Simulation summary

RPBE at r2SCAN's lattice gives the C_{O}–N_{O} center in low quartz (silicon dioxide) (charge 0, C1 symmetry, local vibrational mode: the highest of 2, in a phonon gap) (remark: its lab check passed, but had no case like this) a vibrational frequency in the harmonic approximation of 943 cm⁻¹. ωB97M-V//ωB97X-D3(BJ) predicts that gaseous HNEt2 (name: diethylamine) has a vertical ionization energy of 8.69 eV and an adiabatic ionization energy of 7.95 eV. ωB97M-V//ωB97X-D3(BJ) gives the gas-phase dissociative ionization e⁻ + CH2Ph → Ph⁺ + CH2 + 2 e⁻ (parent molecule: benzyl radical) (remark: not checked against measurements) a 0 K thermochemical threshold energy of 13.38 eV. optB88-vdW//rev-vdW-DF2 predicts that adsorbed CH₃CHO on W(110) (remark: the same calculation in rev-vdW-DF2 missed its lab check) has an Ead (negative = bound) of -2.15 eV and a ΔE_form with CH₄, H₂O and H₂ gases as the energy reference of 0.34 eV. r2SCAN with a full core hole predicts that an O atom (neighbours Ga at 1.84 Å (which has 5 O), Ga at 1.85 Å (4 O), Zn at 1.91 Å (4 O)) in InGaZnO₄ in the amorphous state (defect-free quenched configuration #7, spectral broadening 1 eV, measured ZnO peak used as the energy calibration standard) (remark: such values missed their lab check; a learned potential made the glass) has an E_onset (O K-edge, σ = 0.25 Mb) of 533.13 eV, an absorption-weighted mean photon energy ⟨E⟩ at the O K edge from 528 to 548 eV of 538.74 eV, an O K-edge NEXAFS peak position (1st of 2) of 535.8 eV and an O K-edge absorption peak energy (2nd of 2 peaks) of 538.1 eV. r2SCAN+rVV10 gives antipolar orthorhombic (Pbca) HfO2 with La on 12.5% of the cation sites, Ti on 6.25% of the cation sites and compensating vacancies on 3.12% of the O sites (stress-free, one quasi-random Hf26La4Ti2O62 cell) a V/N_cation of 34.16 Å³. ωB97X-D3(BJ) predicts that the gas-phase oxidative addition IrCp(CO) + NH3 → IrH(NH2)Cp(CO) has a Hirshfeld charge at the Ir center of the product of 0.18 e. rev-vdW-DF2//r2SCAN+rVV10 predicts that HCl at the H-terminated 4H-SiC(0001) surface, one H atom per topmost Si (1.02 intact molecules per nm²) (remark: not checked against measurements) has an energy of adsorption, negative when adsorption is favorable of -0.12 eV. CCSD(T)//ωB97X-D3(BJ) gives the gas-phase dissociative electron attachment e⁻ + HfCl2(OMe) → HfCl(OMe) + Cl⁻ (remark: not checked against measurements; the spin-orbit correction may lower a closed shell slightly too much) a 0 K thermochemical threshold energy of 1.46 eV. hybrid DFT (HSE06) predicts that Y_{Si} in beta-silicon nitride (q = -2, S = 1/2, approximate Cs symmetry) (remark: this charge is never the stable one) has a spin population summed over all N atoms of 0.32 electrons, a spin population summed over all Si atoms of 0.45 electrons and a spin population summed over all Y atoms of 0.24 electrons. transition-state theory on rev-vdW-DF2//r2SCAN+rVV10 predicts that the reaction O-H* + Hf(OtBu)4 → O-Hf(OtBu)3* + tBuOH (Hf(OtBu)4 = tetrakis(tert-butoxo)hafnium) at a full inhibitor layer of trimethoxy(propyl)silane (bound by Si(nPr)(OMe)3 + H* → SiC5H13O2* + CH4O; 2.5 per nm²), less one molecule per cell, on amorphous HfO2 with 6.7 OH per nm² (1.19 nm² cell, gas at 10 Pa) (remark: not checked against measurements; crowded by its periodic images; from a constrained structure, not a true saddle; one patch of a glass that a learned potential made; the top may be a constrained point on the way into the layer; with estimated vibrations) has a log10(r_net / s⁻¹) per site at 150 °C, competing reactions neglected of -11.9, a log10(r_net / s⁻¹) per site at 250 °C, competing reactions neglected of -11.2 and a log10(r_net / s⁻¹) per site at 350 °C, competing reactions neglected of -10.7. DFT (r2SCAN) gives Si at the Σ9 (221)[1-10] symmetric tilt grain boundary in bcc Mo (substituting for Mo 1.8 Å from the boundary plane, one solute atom per 0.89 nm²) (remark: this method missed its lab check) an E_seg relative to a substitutional site in bulk Mo (negative if bound) of -0.61 eV. DFT (r2SCAN) gives Fe on Si's site at the Frank partial of interstitial type in Si [Fd-3m] (Burgers vector 1/3⟨111⟩, line along ⟨110⟩, fault plane (111), core structure: 5/7 ring, with every atom fourfold, one defect per 15.4 Å of line) a shortest interatomic distance to Fe at the core in charge state 0 of 2.23 Å, a Löwdin charge on Fe at the dislocation core in charge state 0 of 0.58 e, a Hirshfeld magnetic moment of Fe at the dislocation core in charge state 0 of 1.69 Bohr magnetons, a separation between the most favourable binding site and the centre of the dislocation core in charge state 0 of 1.1 Å and a Voronoi excess volume, before segregation, of its most favourable core site at charge 0 of -2.9 %. scalar-relativistic PBE0 gives an isolated neutral Ne–Ba atom pair (most stable electronic state found, E = 0 for the dissociated atoms) (remark: not checked against measurements) an interaction energy at a separation of 1.2 Å of 41.37 eV, an interaction energy at a separation of 1.3 Å of 28.83 eV, an interaction energy at a separation of 1.4 Å of 20.33 eV, an interaction energy at a separation of 1.5 Å of 14.35 eV, an interaction energy at a separation of 1.6 Å of 10.07 eV and an interaction energy at a separation of 1.8 Å of 4.844 eV. rev-vdW-DF2 gives Ga-substituted h-BN monolayer with an adjacent V_N, Ga on the B sublattice, free-standing (remark: the conduction band edge is a weakly bound state; such values missed their lab check) an Ec − ε(+1/0) of 3.27 eV and an Ec − ε(0/-1) of 1.10 eV. RPBE on rescaled rev-vdW-DF2 geometries gives one Rh-for-Si substitution 4.5 Å deep in CoSi₂(111) with Si termination (remark: the same calculation in rev-vdW-DF2 missed its lab check on pure metals; the thin clean slab is slightly more stable with its upper planes slid) a substitutional formation energy E_form (Rh supplied by solid rhodium, Si removed to solid silicon) of 0.20 eV and a seg. energy (ref. like site at depth 6.1 Å, negative favors this site) of -0.02 eV. ωB97M-V//ωB97X-D3(BJ) gives the homogeneous gas-phase protolytic reaction between SiH₂I₂ and HCOOH producing SiH₂IOCHO and HI an Eckart tunneling coefficient of the highest-lying transition state at 100 °C of 1, an Eckart tunneling coefficient of the highest-lying transition state at 200 °C of 1, an Eckart tunneling coefficient of the highest-lying transition state at 300 °C of 1 and an Eckart tunneling coefficient of the highest-lying transition state at 400 °C of 1. PBE0-D3(BJ)//ωB97X-D3(BJ) predicts that the gas-phase reaction e + W(CO)₄(N₂) → CO⁺ + W(CO)₃(N₂) + 2e (remark: not checked against measurements) has a 0 K thermochemical threshold energy of 15.98 eV. BEEF-vdW on rescaled rev-vdW-DF2 geometries predicts that Ru in place of one Si atom in the top plane of the Ru/Si-terminated CsCl-type RuSi(110) surface (remark: the same calculation in rev-vdW-DF2 missed its lab check on pure metals) has a substitutional formation energy E_form (Ru supplied by solid ruthenium, Si removed to solid silicon) of 2.28 eV and a seg. energy (ref. like site at depth 4.2 Å, negative favors this site) of -0.55 eV. B3LYP-D4/C-PCM predicts that the aqueous cleavage of the Si-O bond of Si(CH2NH2)(OH)2-OSiH3 (a cluster model of a low-k film or a silane's monolayer) by HF with H3O⁺ (associative reaction path, 1 M etchant as a preformed complex, 3 added explicit waters) (remark: this method missed its lab check) has a Gibbs free energy increase at 25 °C between the two points that define the ωB97M-V barrier of 41.6 kJ/mol. HSE06 on r2SCAN geometries gives an In atom (bonded to 6 O at 2.07 to 2.40 Å) in a-In-Ga-O (cation ratio In:Ga = 3:1) (pristine, quenched model 3) (remark: such values missed their lab check, which had only other elements; a learned potential made the glass) an indium-115 quadrupolar coupling C_Q of 215 MHz. HSE06-D3//r2SCAN+rVV10 predicts that H2O adsorbed on Ge(100)-(2×1), with one OH and one H on each dimer, and every OH on the same side of the row (coverage 0.78 per nm², intact) (remark: not checked against measurements) has an energy of adsorption, negative when adsorption is favorable of -0.66 eV. RPBE//rev-vdW-DF2 predicts that the reaction Ru(dmbd)(CO)3(g) + 3 [Al(N(CH3)2)3]2(g) → RuAl6(s) + dmbd(g) + 9 HN(CH3)2(g) + 9 CH3NCH2(g) + 3 CO(g) (dmbd: 2,3-dimethylbutadiene) (remark: this method missed its lab check, putting depositions too far uphill) has an electronic energy of reaction of 13.67 eV, a free energy change of the reaction at 200 °C, 1 bar of each gas of -1.99 eV, a free energy change of the reaction at 300 °C, 1 bar of each gas of -4.99 eV and a free energy change of the reaction at 400 °C, 1 bar of each gas of -7.96 eV. DFT (PBEsol) predicts that polar orthorhombic (Pca21) ZrO2 ((111) film at 0% biaxial strain, uniform polarization reversal with the polar and spacer layers swapping roles) (remark: not checked against measurements) has a ferroelectric switching barrier of 42.0 meV per formula unit and a Ps = ΔP/2 along the c axis of 54.5 μC cm⁻².